DFT results

- monoclinic Ag2ZnSnTeSe3 [Cm]: HSE06 with spin-orbit coupling where it matters, averaged at 300 K, over all directions mean hole mass in HSE06 0.39 mₑ
- chalcopyrite ZnSiP2: HSE06 with spin-orbit coupling where it matters, averaged at 300 K, over all directions mean hole mass in HSE06 0.47 mₑ [experiment: hole mass 0.4 m_e]
- tetragonal BaBe2N2 [I4/mcm]: HSE06 with spin-orbit coupling where it matters, averaged at 300 K, over all directions mean hole mass in HSE06 2.18 mₑ
- tetragonal YAgTe2 [P-421m]: HSE06 with spin-orbit coupling where it matters, averaged at 300 K, over all directions mean hole mass in HSE06 0.37 mₑ